Simulation summary

We ran r2SCAN+rVV10 on CuYF₆ in R3̄ and found that its highest spin magnetic moment among all atomic sites is 1.267 μ_B.
When Gd2S3 in Pnma is calculated with PBEsol, the highest spin magnetic moment among all atomic sites is 6.926 μ_B.
When Mn6ZnGeN2 in P4/mmm is calculated with HSE06, the highest spin magnetic moment among all atomic sites is 3.554 μ_B.
When Tm2Si2O7 in C2/m is calculated with r2SCAN (remark: not the ground state), the highest spin magnetic moment among all atomic sites is 1.951 μ_B.